Relaxed structures from a DFT study of a Si dangling bond (backed by three Si, a centre of the Pb family) near the interface of SiO2 on Si0.75Ge0.25(110) strained to Si

They can include metastable forms and reference structures, such as a clean host or a free molecule. Learned potentials proposed many of the starting structures, and made any amorphous part.

A reaction's end (FGe24H7O73Si128), relaxed in r2SCAN:
233
Lattice="10.8886 0 0 0 11.5491 0 -0.1192 0.8476 31.2664" pbc="T T T"
Si 1.514 4.107 0.538
Si 1.496 0.33 0.613
Si 7.938 2.166 0.628
Si 7.97 6.083 0.63
Si 2.869 6.048 0.67
Si 1.467 7.908 0.652
Si 2.73 9.89 0.699
Si 6.638 0.219 0.847
Si 2.904 2.21 0.763
Si 6.686 4.139 0.832
Si 6.718 8.042 0.836
Si 8.081 9.941 0.801
Si 9.5 2.209 2.449
Si 0.025 4.127 2.45
Si 0.009 0.31 2.501
Si 9.5 6.03 2.461
Ge 0.02 7.957 2.569
Si 9.546 9.931 2.616
Si 4.034 6.055 2.705
Si 3.993 9.912 2.688
Si 5.352 0.255 2.776
Si 4.047 2.187 2.781
Ge 5.406 4.128 2.805
Ge 5.4 8.002 2.787
Si 1.242 0.276 4.538
Si 8.165 2.199 4.459
Si 1.289 4.165 4.485
Si 8.204 6.048 4.489
Si 6.788 0.295 4.611
Ge 2.617 2.204 4.641
Si 2.672 6.052 4.596
Si 1.303 7.949 4.607
Ge 2.648 9.907 4.63
Ge 8.188 9.91 4.597
Si 6.859 4.134 4.653
Si 6.828 7.952 4.665
Si 10.854 0.25 6.505
Ge 9.47 2.175 6.474
Ge -0.017 4.155 6.49
Si 4.084 6.047 6.499
Si 9.499 6.092 6.461
Si -0.023 7.984 6.546
Si 5.461 0.263 6.554
Ge 4.079 2.213 6.587
Si 5.473 4.149 6.551
Si 5.437 7.976 6.564
Si 4.085 9.903 6.556
Si 9.514 9.895 6.575
Ge 8.126 6.066 8.42
Ge 1.348 0.272 8.467
Si 6.793 0.27 8.484
Si 2.705 2.225 8.528
Si 8.128 2.194 8.462
Si 1.338 4.111 8.476
Si 6.777 4.106 8.489
Ge 2.721 6.054 8.468
Si 1.34 8 8.473
Si 6.751 8.01 8.52
Si 2.741 9.878 8.494
Si 8.148 9.902 8.494
Si 9.492 2.191 10.388
Si -0.009 4.09 10.407
Si 4.079 6.088 10.426
Ge 9.546 6.066 10.396
Si 0.02 8.023 10.427
Si 9.516 9.904 10.411
Si -0.031 11.824 10.435
Ge 5.408 11.819 10.441
Si 4.014 2.206 10.464
Ge 5.42 4.128 10.456
Si 5.433 7.99 10.475
Si 4.038 9.866 10.463
Si 8.138 2.195 12.318
Ge 2.679 6.068 12.349
Si 2.681 2.192 12.395
Si 1.32 4.105 12.353
Si 6.787 4.098 12.41
Ge 8.14 6.056 12.384
Si 1.309 8.023 12.404
Si 6.75 7.995 12.433
Si 2.709 9.903 12.411
Ge 8.167 9.903 12.385
Si 1.345 11.81 12.359
Si 6.78 11.838 12.396
Si 4.062 2.178 14.303
Ge 9.52 2.219 14.254
Si 5.43 4.078 14.329
Si 0.011 4.152 14.303
Ge 4.104 6.07 14.327
Si 9.531 6.065 14.312
Si 5.422 11.83 14.317
Si -0.028 7.983 14.353
Si 5.431 8.037 14.392
Si 4.036 9.923 14.378
Si 9.488 9.87 14.378
Ge 0.021 11.785 14.353
Si 1.462 4.098 16.163
Ge 8.079 6.059 16.203
Si 2.794 2.172 16.269
Ge 8.194 2.198 16.269
Si 6.737 4.098 16.271
Si 2.732 6.034 16.259
Si 8.079 9.916 16.265
Si 6.747 11.828 16.256
Si 1.369 11.856 16.338
Ge 1.312 7.972 16.357
Si 6.693 8.024 16.391
Si 2.716 9.921 16.364
Si 0.191 4.21 18.08
Si 9.519 5.954 18.06
Si 4.125 2.171 18.23
Si 9.661 2.344 18.174
Si 5.441 4.109 18.247
Si 4.029 5.987 18.202
Si 10.673 7.989 18.245
Si 9.432 9.99 18.161
Si 5.453 11.775 18.223
Si -0.03 11.84 18.253
Si 5.291 7.933 18.371
Si 3.992 9.956 18.373
H 3.188 2.167 19.396
O 8.62 2.761 19.385
O 8.607 5.515 19.37
O 1.031 4.361 19.51
O 6.462 11.676 19.516
O 6.386 4.125 19.607
O 3.09 6.007 19.555
O 8.602 10.144 19.576
O 3.061 10.238 19.725
O 0.824 11.635 19.657
O 6.102 7.645 19.797
Si 7.966 4.138 19.945
Si 1.903 5.371 20.439
Si 0.248 7.947 20.535
Si 7.458 10.846 20.476
Si 1.734 10.656 20.565
O 1.012 6.59 21.019
O 0.999 9.303 21.038
H 9.803 7.947 21.164
Si 6.14 8.164 21.327
O 6.776 9.642 21.304
O 8.279 4.128 21.504
O 8.071 11.91 21.525
O 2.506 4.562 21.688
H 3.908 11.364 21.869
O 2.095 11.477 21.922
O 4.653 8.235 21.986
F 4.82 11.339 22.072
O 6.984 7.171 22.314
O 3.065 2.151 22.6
O 4.954 4.007 22.593
Si 3.356 3.734 22.755
Si 7.678 0.842 23.018
O 6.593 2.027 23.027
Si 8.738 4.604 22.957
O 9.205 6.162 23.028
Si 2.082 1.004 23.163
O 9.987 3.726 23.459
Si 8.105 7.264 23.498
O 0.672 1.653 23.595
Si 6.087 3.432 23.617
Si 4.462 8.361 23.592
O 8.429 8.854 23.667
O 9.008 1.3 23.79
O 7.383 4.38 23.838
O 7.046 11.163 23.816
O 3.219 9.308 23.963
Si 10.203 2.291 24.178
O 4.12 6.888 24.203
O 5.836 8.92 24.249
O 2.934 4.093 24.286
Si 7.244 9.705 24.421
O 2.669 11.796 24.468
H 0.375 9.208 24.824
O 0.791 10.072 24.805
Si 2.388 10.274 24.963
O 5.343 3.299 25.061
O 7.829 6.842 25.059
Si 3.898 3.831 25.573
Si 3.621 6.726 25.741
O 10.152 2.535 25.787
O 2.018 6.989 25.844
O 7.599 9.901 25.989
O 10.303 7.169 26.116
O 9.099 4.887 26.334
O 4.012 5.266 26.322
Si 8.827 6.481 26.285
O 3.257 2.712 26.528
O 2.859 10.03 26.499
H 6.724 12.262 26.478
O 4.389 7.872 26.571
Si 0.818 7.045 26.924
Si 9.482 3.441 26.952
Si 6.783 10.896 26.993
O 5.302 10.316 27.176
Si 4.079 9.297 27.274
O 8.141 2.807 27.615
O 8.161 7.044 27.641
O 1.379 1.318 27.791
O 0.896 5.756 27.869
O 1.018 8.307 27.899
Si 2.654 2.291 27.953
O 10.488 3.588 28.217
O 7.478 10.88 28.456
O 9.867 12.037 28.544
O 2.183 3.634 28.736
O 9.687 9.436 28.71
O 3.746 1.49 28.844
Si 0.802 4.472 28.823
O 3.865 8.904 28.835
O 7.382 4.959 28.919
Si 7.462 3.36 28.981
Si 7.435 6.558 28.992
Si 0.541 12.134 28.959
O 5.94 2.841 29.066
O 5.931 7.161 29.074
Si 0.361 9.191 29.061
O 1.116 10.626 29.127
Si 8.937 10.821 29.093
Si 4.773 8.005 29.839
Si 4.812 2.068 29.912
O 8.316 2.919 30.301
O 8.325 6.985 30.292
O 0.66 1.342 30.389
O 0.553 4.89 30.367
O 0.479 8.525 30.527
O 3.787 6.996 30.642
O 8.876 10.916 30.701
O 5.528 0.908 30.78
H 3.557 10.752 30.828
O 4.012 3.057 30.914
O 5.52 9.014 30.856
H 5.592 5.038 30.982

A reaction's end (FGe24H7O73Si128), relaxed in r2SCAN:
233
Lattice="10.8886 0 0 0 11.5491 0 -0.1192 0.8476 31.2664" pbc="T T T"
Si 1.51 4.102 0.541
Si 1.494 0.328 0.612
Si 7.935 2.166 0.629
Si 7.97 6.085 0.628
Si 1.465 7.906 0.646
Si 2.864 6.043 0.673
Si 2.728 9.888 0.697
Si 6.633 0.221 0.844
Si 2.9 2.208 0.769
Si 6.686 4.141 0.83
Si 6.714 8.042 0.836
Si 8.077 9.943 0.797
Si 9.498 2.208 2.45
Si 0.007 0.309 2.5
Si 0.021 4.126 2.451
Si 9.498 6.031 2.461
Ge 0.019 7.957 2.565
Si 9.542 9.93 2.613
Si 4.03 6.054 2.707
Si 3.99 9.911 2.686
Si 5.35 0.254 2.775
Si 4.047 2.187 2.784
Ge 5.405 4.129 2.803
Ge 5.398 8.001 2.787
Si 1.241 0.276 4.537
Si 8.163 2.199 4.458
Si 1.288 4.165 4.485
Si 8.203 6.049 4.489
Si 6.787 0.295 4.609
Ge 2.616 2.205 4.643
Si 2.67 6.052 4.598
Si 1.301 7.949 4.605
Ge 2.646 9.907 4.629
Ge 8.187 9.909 4.595
Si 6.858 4.134 4.652
Si 6.827 7.952 4.665
Si 10.854 0.251 6.505
Ge 9.469 2.175 6.473
Si 5.471 4.149 6.549
Ge -0.017 4.155 6.49
Si 4.082 6.048 6.499
Si 9.499 6.092 6.461
Si -0.024 7.985 6.545
Si 5.459 0.263 6.552
Ge 4.077 2.213 6.592
Si 5.436 7.977 6.564
Si 4.083 9.904 6.555
Si 9.514 9.895 6.574
Ge 8.126 6.066 8.42
Ge 1.347 0.273 8.47
Si 6.793 0.272 8.48
Si 2.704 2.226 8.537
Si 8.128 2.195 8.459
Si 1.337 4.112 8.477
Si 6.776 4.106 8.486
Ge 2.72 6.055 8.469
Si 1.339 8.001 8.472
Si 6.752 8.011 8.519
Si 2.74 9.879 8.495
Si 8.148 9.904 8.493
Si 9.49 2.193 10.386
Si -0.01 4.09 10.407
Si 4.081 6.089 10.425
Ge 9.545 6.066 10.397
Si 0.018 8.024 10.427
Si 9.515 9.906 10.411
Si -0.032 11.827 10.438
Ge 5.41 11.821 10.436
Si 4.014 2.207 10.476
Ge 5.421 4.128 10.453
Si 5.435 7.992 10.474
Si 4.041 9.869 10.462
Si 8.139 2.198 12.317
Ge 2.678 6.067 12.345
Si 2.685 2.193 12.416
Si 1.321 4.105 12.352
Si 6.785 4.098 12.408
Ge 8.142 6.057 12.388
Si 1.315 8.026 12.398
Si 6.75 7.997 12.433
Si 2.709 9.908 12.407
Ge 8.168 9.905 12.387
Si 1.346 11.813 12.363
Si 6.779 11.841 12.391
Ge 9.529 2.222 14.248
Si 4.059 2.178 14.341
Si 5.425 4.083 14.326
Si 0.021 4.154 14.305
Ge 4.094 6.071 14.325
Si 9.548 6.074 14.307
Si -0.011 7.988 14.349
Si 5.417 11.828 14.308
Si 5.416 8.038 14.382
Si 4.027 9.927 14.379
Si 9.498 9.866 14.374
Ge 0.027 11.788 14.361
Si 1.468 4.096 16.171
Si 6.773 4.121 16.234
Ge 8.091 6.09 16.19
Si 8.078 9.888 16.249
Si 6.778 11.817 16.215
Si 2.801 2.167 16.335
Ge 8.196 2.199 16.256
Si 2.729 6.039 16.264
Ge 1.316 7.98 16.365
Si 6.667 8.024 16.379
Si 2.717 9.931 16.373
Si 1.351 11.852 16.365
Si 0.158 4.218 18.059
Si 9.521 5.976 18.05
Si 4.283 2.2 18.228
Si 9.639 2.333 18.169
Si 5.503 4.177 18.204
Si 4.025 6.002 18.206
Si 9.393 9.934 18.166
Si 5.513 11.768 18.182
Si 10.701 7.982 18.274
Si 10.798 11.784 18.268
Si 5.275 7.959 18.376
Si 3.998 9.996 18.38
H 1.486 2.084 18.645
H 1.594 2.145 19.375
O 8.608 2.782 19.378
O 8.636 5.544 19.379
O 0.962 4.425 19.498
O 6.497 11.704 19.501
O 6.406 4.194 19.591
O 3.101 5.963 19.566
O 8.544 10.045 19.583
F 3.647 2.221 19.724
O 3.101 10.336 19.733
O 0.714 11.45 19.667
O 6.1 7.681 19.797
Si 7.981 4.17 19.943
Si 1.9 5.343 20.446
Si 7.452 10.838 20.469
Si 0.311 7.928 20.574
Si 1.754 10.638 20.601
O 1.038 6.558 21.068
O 1.158 9.215 21.074
H 9.868 7.983 21.204
Si 6.107 8.192 21.328
O 6.643 9.72 21.315
O 8.291 4.145 21.501
O 8.107 11.882 21.513
O 2.486 4.473 21.661
O 1.953 11.501 21.941
O 4.622 8.219 21.992
O 6.985 7.217 22.3
O 3.137 2.096 22.646
O 4.964 4.001 22.566
Si 3.372 3.691 22.736
Si 7.715 0.846 22.998
O 6.629 2.034 22.982
Si 8.74 4.619 22.958
O 9.195 6.181 23.024
Si 2.095 0.986 23.174
O 9.983 3.739 23.466
Si 8.101 7.289 23.492
O 0.724 1.709 23.643
Si 6.095 3.428 23.59
Si 4.44 8.341 23.6
O 8.41 8.884 23.66
O 9.047 1.29 23.768
O 7.379 4.39 23.829
O 7.021 11.187 23.785
O 3.187 9.269 23.972
Si 10.224 2.304 24.182
O 4.134 6.866 24.215
O 5.81 8.947 24.236
O 2.95 4.091 24.262
Si 7.22 9.731 24.408
O 2.669 11.759 24.477
H 0.348 9.19 24.842
O 0.769 10.052 24.838
O 5.348 3.272 25.031
Si 2.368 10.246 24.973
O 7.827 6.865 25.054
Si 3.905 3.81 25.55
O 10.133 2.54 25.79
Si 3.628 6.701 25.75
O 2.023 6.966 25.854
O 7.578 9.936 25.972
O 10.303 7.169 26.109
O 9.085 4.894 26.333
O 4.023 5.238 26.317
Si 8.822 6.49 26.281
H 6.665 0.725 26.491
O 3.26 2.694 26.508
O 2.855 10.002 26.505
O 4.393 7.849 26.581
Si 0.816 7.042 26.923
Si 9.469 3.448 26.953
Si 6.76 10.906 26.998
O 5.296 10.293 27.198
Si 4.071 9.273 27.283
O 8.129 2.811 27.615
O 8.157 7.054 27.637
O 1.379 1.317 27.784
Si 2.654 2.291 27.937
O 0.877 5.762 27.88
O 1.012 8.31 27.891
O 10.477 3.589 28.216
O 7.478 10.894 28.448
O 9.868 12.043 28.543
O 2.18 3.637 28.711
O 9.684 9.441 28.705
O 3.746 1.497 28.835
Si 0.796 4.468 28.821
O 3.85 8.881 28.843
O 7.393 4.965 28.922
Si 7.458 3.366 28.983
Si 7.439 6.564 28.992
Si 0.543 12.136 28.954
O 5.933 2.858 29.071
O 5.931 7.159 29.079
Si 0.358 9.193 29.056
O 1.114 10.626 29.124
Si 8.936 10.827 29.088
Si 4.77 7.994 29.846
Si 4.805 2.076 29.91
O 8.311 2.918 30.301
O 8.328 6.994 30.291
O 0.665 1.345 30.385
O 0.555 4.875 30.368
O 0.476 8.525 30.521
O 3.792 6.981 30.652
O 8.87 10.918 30.697
O 5.524 0.915 30.776
H 3.557 10.753 30.826
O 4.001 3.06 30.913
O 5.513 9.011 30.858
H 5.592 5.036 30.98

A reaction's end (FGe24H7O73Si128), relaxed in r2SCAN:
233
Lattice="10.8886 0 0 0 11.5491 0 -0.1192 0.8476 31.2664" pbc="T T T"
Si 1.507 4.104 0.542
Si 1.489 0.329 0.613
Si 7.929 2.168 0.632
Si 7.965 6.087 0.626
Si 1.463 7.907 0.647
Si 2.862 6.045 0.672
Si 2.724 9.889 0.7
Si 6.631 0.221 0.847
Si 2.894 2.209 0.771
Si 6.68 4.143 0.833
Si 6.709 8.044 0.836
Si 8.074 9.941 0.798
Si 0.002 0.309 2.501
Si 9.493 2.209 2.452
Si 0.017 4.128 2.452
Si 9.493 6.032 2.46
Ge 0.014 7.958 2.565
Si 9.537 9.931 2.615
Si 4.026 6.054 2.707
Si 3.986 9.911 2.69
Si 5.346 0.253 2.777
Si 4.043 2.186 2.784
Ge 5.4 4.129 2.806
Ge 5.393 8.001 2.789
Si 1.236 0.276 4.537
Si 8.158 2.199 4.461
Si 1.282 4.164 4.487
Si 8.198 6.049 4.49
Si 6.782 0.294 4.613
Ge 2.611 2.204 4.643
Si 2.665 6.052 4.598
Si 1.296 7.949 4.606
Ge 2.642 9.907 4.632
Ge 8.182 9.909 4.597
Si 6.853 4.134 4.655
Si 6.821 7.951 4.667
Si 10.848 0.249 6.504
Ge 9.463 2.174 6.476
Ge -0.023 4.154 6.492
Si 4.077 6.047 6.5
Si 9.494 6.091 6.463
Si 10.86 7.984 6.547
Si 5.454 0.262 6.556
Ge 4.073 2.212 6.589
Si 5.467 4.149 6.553
Si 5.431 7.976 6.566
Si 4.078 9.903 6.559
Si 9.509 9.894 6.575
Ge 8.122 6.065 8.422
Ge 1.342 0.271 8.466
Si 6.787 0.269 8.487
Si 2.699 2.224 8.531
Si 8.123 2.193 8.464
Si 1.331 4.11 8.479
Si 6.772 4.106 8.492
Ge 2.714 6.053 8.469
Si 1.334 7.999 8.475
Si 6.746 8.009 8.521
Si 2.735 9.878 8.499
Si 8.143 9.901 8.494
Si 9.486 2.19 10.39
Si -0.015 4.089 10.411
Si 4.074 6.088 10.425
Ge 9.54 6.065 10.4
Si 0.015 8.022 10.432
Si 9.51 9.903 10.411
Si -0.036 11.823 10.434
Ge 5.403 11.818 10.444
Si 4.01 2.205 10.465
Ge 5.415 4.128 10.46
Si 5.428 7.989 10.475
Si 4.033 9.865 10.469
Si 8.131 2.195 12.32
Ge 2.675 6.066 12.347
Si 2.679 2.19 12.397
Si 1.317 4.103 12.354
Si 6.78 4.097 12.417
Ge 8.133 6.055 12.389
Si 1.306 8.022 12.409
Si 6.742 7.995 12.434
Si 2.708 9.902 12.422
Ge 8.159 9.902 12.384
Si 1.344 11.807 12.354
Si 6.772 11.837 12.402
Ge 9.519 2.219 14.25
Si 4.055 2.175 14.309
Si 5.428 4.074 14.342
Si 0.009 4.153 14.304
Ge 4.099 6.066 14.324
Si 9.53 6.064 14.314
Ge 0.016 11.784 14.341
Si 5.417 11.828 14.327
Si -0.03 7.984 14.357
Si 5.424 8.034 14.395
Si 4.029 9.922 14.399
Si 9.484 9.869 14.372
Si 1.458 4.101 16.168
Ge 8.085 6.05 16.21
Si 2.777 2.167 16.27
Ge 8.211 2.192 16.274
Si 6.742 4.088 16.286
Si 2.725 6.042 16.254
Si 8.075 9.908 16.256
Si 6.757 11.831 16.257
Si 1.343 11.853 16.333
Ge 1.302 7.979 16.369
Si 6.696 8.014 16.386
Si 2.707 9.929 16.392
Si 0.177 4.194 18.079
Si 9.516 5.949 18.08
Si 4.112 2.182 18.226
Si 9.657 2.316 18.205
Si 4.032 6.002 18.187
Si 9.398 9.968 18.168
Si 5.455 11.801 18.216
Si 5.436 4.117 18.259
Si 10.666 7.983 18.264
Si -0.036 11.8 18.264
Si 5.298 7.948 18.363
Si 4.012 9.974 18.394
O 8.557 2.76 19.349
H 3.183 2.161 19.398
O 8.596 5.512 19.382
O 1.037 4.306 19.541
O 3.057 6.02 19.52
O 6.435 11.741 19.54
O 6.361 4.149 19.633
O 8.509 10.092 19.557
O 0.899 11.499 19.576
O 6.108 7.67 19.794
O 3.179 10.257 19.801
Si 7.947 4.135 19.954
Si 1.921 5.367 20.442
H 0.581 3.055 20.519
Si 0.28 7.938 20.548
Si 7.421 10.861 20.467
Si 1.803 10.633 20.595
F 0.193 2.329 20.985
O 0.988 6.543 21.023
O 1.12 9.235 21.033
H 9.847 7.99 21.2
Si 6.113 8.188 21.323
O 6.637 9.719 21.307
O 8.3 4.108 21.505
O 8.095 11.889 21.511
O 2.543 4.539 21.664
O 4.631 8.2 21.994
O 1.965 11.477 21.95
O 6.998 7.213 22.289
O 3.108 2.12 22.574
O 4.981 3.988 22.58
Si 3.385 3.701 22.74
Si 7.73 0.84 23.005
O 6.63 2.017 23.011
Si 8.756 4.597 22.958
O 9.201 6.164 23.009
Si 2.103 0.993 23.157
O 10.005 3.74 23.487
Si 8.114 7.275 23.482
Si 6.11 3.417 23.61
Si 4.455 8.332 23.601
O 0.76 1.692 23.726
O 8.429 8.868 23.656
O 9.072 1.286 23.753
O 7.397 4.376 23.835
O 7.051 11.174 23.794
O 3.206 9.264 23.972
Si 10.242 2.297 24.19
O 4.139 6.858 24.218
O 5.828 8.935 24.232
O 2.958 4.071 24.267
Si 7.241 9.714 24.409
O 2.748 11.775 24.44
H 0.369 9.257 24.829
O 0.803 10.113 24.808
O 5.358 3.275 25.05
O 7.833 6.852 25.043
Si 2.405 10.276 24.955
Si 3.911 3.806 25.561
O 10.117 2.53 25.799
Si 3.624 6.701 25.751
O 2.019 6.958 25.849
O 7.596 9.912 25.975
O 10.299 7.168 26.113
O 9.082 4.893 26.341
O 4.019 5.238 26.321
Si 8.82 6.486 26.28
O 3.266 2.691 26.518
O 2.868 10.023 26.494
H 6.699 12.259 26.481
O 4.383 7.852 26.581
Si 0.814 7.041 26.921
Si 9.462 3.445 26.958
Si 6.777 10.891 26.993
O 5.308 10.289 27.183
Si 4.074 9.282 27.276
O 8.121 2.811 27.622
O 8.146 7.054 27.631
O 1.373 1.319 27.785
Si 2.65 2.29 27.943
O 0.872 5.764 27.884
O 1.02 8.313 27.883
O 10.471 3.589 28.221
O 7.48 10.878 28.45
O 9.865 12.038 28.545
O 2.175 3.639 28.714
O 9.69 9.435 28.704
O 3.737 1.494 28.845
Si 0.79 4.469 28.823
O 3.852 8.896 28.838
O 7.38 4.968 28.922
Si 7.449 3.369 28.987
Si 7.43 6.567 28.988
Si 0.539 12.135 28.955
O 5.924 2.858 29.073
O 5.924 7.165 29.076
Si 0.365 9.192 29.052
O 1.117 10.627 29.122
Si 8.937 10.819 29.091
Si 4.764 8.003 29.843
Si 4.799 2.075 29.915
O 8.303 2.923 30.304
O 8.32 6.996 30.288
O 0.66 1.343 30.386
O 0.55 4.876 30.371
O 0.484 8.522 30.517
O 3.783 6.99 30.647
O 8.87 10.91 30.699
O 5.52 0.915 30.78
H 3.553 10.755 30.829
O 3.997 3.061 30.917
O 5.508 9.015 30.859
H 5.585 5.037 30.984

A reaction's end (FGe24H7O73Si128), relaxed in r2SCAN:
233
Lattice="10.8886 0 0 0 11.5491 0 -0.1192 0.8476 31.2664" pbc="T T T"
Si 1.508 4.107 0.536
Si 1.489 0.33 0.612
Si 7.932 2.167 0.627
Si 7.969 6.084 0.627
Si 2.862 6.048 0.67
Si 1.46 7.909 0.653
Si 2.724 9.89 0.698
Si 6.632 0.22 0.845
Si 2.896 2.211 0.763
Si 6.683 4.141 0.83
Si 6.715 8.042 0.84
Si 8.076 9.942 0.802
Si 9.496 2.208 2.447
Si 0.02 4.126 2.448
Si 0.005 0.309 2.5
Si 9.497 6.03 2.459
Ge 0.016 7.956 2.571
Si 9.542 9.93 2.615
Si 4.028 6.054 2.704
Si 3.988 9.911 2.686
Si 5.346 0.254 2.773
Si 4.043 2.187 2.778
Ge 5.401 4.128 2.802
Ge 5.395 8 2.788
Si 1.238 0.274 4.536
Si 8.161 2.198 4.457
Si 1.285 4.163 4.482
Si 8.2 6.047 4.487
Si 6.785 0.294 4.606
Ge 2.613 2.203 4.636
Si 2.668 6.05 4.596
Si 1.3 7.947 4.607
Ge 2.644 9.905 4.628
Ge 8.184 9.908 4.595
Si 6.856 4.132 4.65
Si 6.824 7.95 4.665
Si 10.85 0.247 6.503
Si 5.458 0.26 6.548
Ge 9.466 2.172 6.472
Si 5.47 4.146 6.547
Ge -0.021 4.153 6.487
Si 4.081 6.044 6.497
Si 9.496 6.09 6.459
Si 10.862 7.981 6.545
Ge 4.076 2.21 6.58
Si 5.434 7.973 6.563
Si 4.081 9.901 6.554
Si 9.511 9.892 6.574
Ge 8.123 6.063 8.417
Ge 1.344 0.268 8.464
Si 6.791 0.266 8.476
Si 2.701 2.221 8.519
Si 8.126 2.191 8.46
Si 1.335 4.108 8.473
Si 6.774 4.103 8.485
Ge 2.718 6.051 8.466
Si 1.338 7.996 8.471
Si 6.748 8.006 8.518
Si 2.738 9.875 8.493
Si 8.146 9.898 8.493
Si 9.49 2.188 10.386
Si -0.012 4.087 10.403
Si 4.076 6.085 10.424
Ge 9.543 6.063 10.393
Si 0.019 8.018 10.426
Si 9.514 9.898 10.411
Si -0.035 11.819 10.432
Ge 5.406 11.814 10.429
Si 4.012 2.201 10.45
Ge 5.417 4.124 10.451
Si 5.431 7.986 10.473
Si 4.035 9.862 10.462
Si 8.138 2.191 12.316
Si 1.317 4.102 12.347
Ge 2.677 6.064 12.349
Si 2.675 2.187 12.374
Si 6.788 4.094 12.402
Ge 8.14 6.053 12.383
Si 1.305 8.018 12.404
Si 6.747 7.991 12.431
Si 2.706 9.898 12.411
Ge 8.168 9.896 12.389
Si 1.341 11.803 12.355
Si 6.782 11.831 12.379
Si 4.066 2.171 14.267
Ge 9.522 2.217 14.253
Si 5.431 4.073 14.318
Si 0.013 4.15 14.3
Ge 4.102 6.064 14.327
Si 9.53 6.061 14.313
Si 5.42 11.821 14.288
Si -0.027 7.979 14.356
Si 5.428 8.032 14.389
Si 4.032 9.917 14.38
Si 9.484 9.864 14.389
Ge 0.017 11.779 14.351
Si 2.797 2.162 16.223
Si 1.465 4.092 16.159
Ge 8.076 6.054 16.206
Si 6.753 11.829 16.212
Ge 8.203 2.192 16.273
Si 6.737 4.085 16.261
Si 2.734 6.029 16.262
Si 8.076 9.907 16.283
Si 1.361 11.85 16.336
Ge 1.315 7.968 16.361
Si 6.686 8.018 16.39
Si 2.716 9.922 16.374
Si 0.192 4.193 18.077
Si 9.525 5.942 18.058
Si 4.133 2.162 18.175
Si 9.667 2.326 18.187
Si 5.444 4.107 18.239
Si 4.03 5.983 18.209
Si 9.432 9.963 18.188
Si 5.475 11.771 18.176
Si 10.687 7.97 18.257
Si -0.027 11.815 18.265
Si 5.285 7.938 18.37
Si 4.003 9.97 18.382
F 3.039 2.152 19.374
O 8.636 2.759 19.403
O 8.617 5.511 19.373
O 6.559 11.668 19.409
O 1.014 4.361 19.51
O 6.395 4.116 19.594
O 3.099 5.975 19.565
O 8.626 10.075 19.632
O 0.837 11.574 19.643
O 6.105 7.669 19.796
O 3.134 10.294 19.757
Si 7.972 4.138 19.947
Si 1.909 5.339 20.446
Si 0.299 7.936 20.547
Si 7.47 10.848 20.454
Si 1.783 10.665 20.592
H 5.4 1.704 20.826
H 4.711 1.536 21.04
O 1.03 6.562 21.034
O 1.104 9.262 21.021
H 9.863 7.971 21.192
Si 6.119 8.197 21.321
O 6.649 9.727 21.285
O 8.251 4.141 21.513
O 8.05 11.927 21.508
O 2.508 4.517 21.688
O 4.641 8.22 22
O 1.993 11.488 21.957
O 7.008 7.228 22.289
O 4.965 4.006 22.609
O 3.115 2.124 22.656
Si 3.368 3.716 22.768
Si 7.704 0.845 23.019
Si 8.73 4.615 22.961
O 9.205 6.172 23.022
O 6.639 2.046 23.075
Si 2.097 0.989 23.18
O 9.964 3.715 23.455
Si 8.119 7.291 23.486
O 0.718 1.697 23.647
Si 6.096 3.45 23.642
Si 4.458 8.339 23.607
O 8.432 8.886 23.658
O 9.057 1.251 23.775
O 7.013 11.169 23.782
O 7.379 4.417 23.854
O 3.219 9.284 23.982
Si 10.216 2.288 24.182
O 4.134 6.867 24.224
O 5.835 8.923 24.245
O 2.943 4.105 24.293
Si 7.237 9.721 24.413
O 2.68 11.773 24.486
H 0.372 9.188 24.818
O 0.785 10.054 24.818
O 7.839 6.873 25.049
Si 2.382 10.256 24.974
O 5.348 3.31 25.082
Si 3.895 3.831 25.585
O 10.125 2.538 25.788
Si 3.622 6.718 25.759
O 2.02 6.992 25.852
O 7.595 9.936 25.975
O 10.303 7.174 26.118
O 9.087 4.898 26.33
O 4.002 5.26 26.349
Si 8.824 6.493 26.281
H 6.695 0.731 26.485
O 3.252 2.704 26.529
O 2.849 10.013 26.512
O 4.393 7.866 26.583
Si 0.817 7.046 26.928
Si 9.466 3.451 26.951
Si 6.77 10.911 26.992
O 5.297 10.313 27.172
Si 4.075 9.292 27.282
O 8.125 2.815 27.613
O 8.151 7.052 27.636
O 1.371 1.315 27.791
O 0.892 5.753 27.867
O 1.012 8.303 27.91
Si 2.646 2.287 27.953
O 10.474 3.593 28.215
O 7.47 10.889 28.451
O 9.859 12.04 28.544
O 2.171 3.629 28.735
O 9.678 9.438 28.707
O 3.739 1.488 28.845
Si 0.793 4.47 28.822
O 3.862 8.906 28.844
O 7.378 4.966 28.919
Si 7.451 3.367 28.98
Si 7.432 6.565 28.99
Si 0.532 12.134 28.959
O 5.928 2.85 29.065
O 5.928 7.166 29.078
Si 0.35 9.192 29.066
O 1.105 10.625 29.132
Si 8.928 10.824 29.091
Si 4.77 8.005 29.845
Si 4.804 2.071 29.912
O 8.306 2.92 30.298
O 8.324 6.991 30.289
O 0.652 1.343 30.389
O 0.546 4.89 30.366
O 0.462 8.528 30.534
O 3.784 6.994 30.645
O 8.866 10.916 30.699
O 5.525 0.911 30.776
H 3.552 10.753 30.826
O 4.005 3.058 30.913
O 5.515 9.016 30.862
H 5.588 5.038 30.98
